First-principles data

1. oxygen on Nb(110), after 1.3 L of O2 at 350 K: BEEF-vdW (VASP, hop ceiling: 10) E_ads of the last O atoms -4.54 eV, integral adsorption energy per O atom -4.58 eV
2. oxygen on a monolayer of Pd on Ru(0001), after 10 L of O2 at 450 K: the mean of r2SCAN and BEEF-vdW E_ads of the last O atoms -0.77 eV, integral adsorption energy per O atom -0.76 eV
3. O_ads on Ni(111) (O2 dose 30 L, dosing temperature 200 K): BEEF-vdW (VASP) E_ads of the last O atoms -2.17 eV, integral adsorption energy per O atom -2.18 eV
4. oxygen on a monolayer of Mo on W(110), after 5 L of O2 at 300 K: BEEF-vdW (VASP) E_ads of the last O atoms -3.48 eV, integral adsorption energy per O atom -3.83 eV
5. O_ads on V(110) (O2 dose 300 L, dosing temperature 250 K): r2SCAN (VASP) E_ads of the last O atoms -2.68 eV, integral adsorption energy per O atom -4.56 eV
6. O adlayer formed by exposing a monolayer of Pt on Ir(111) to 30 langmuir of O2 at 400 K: the mean of r2SCAN and BEEF-vdW E_ads of the last O atoms -0.64 eV, integral adsorption energy per O atom -0.57 eV
7. oxygen on a monolayer of Ru on Pt(111), after 3 L of O2 at 600 K: the mean of r2SCAN and BEEF-vdW E_ads of the last O atoms -3.05 eV, integral adsorption energy per O atom -3.06 eV
8. O_ads on Mo(110) (O2 dose 30 L, dosing temperature 400 K): the mean of r2SCAN and BEEF-vdW E_ads of the last O atoms -3.22 eV, integral adsorption energy per O atom -3.89 eV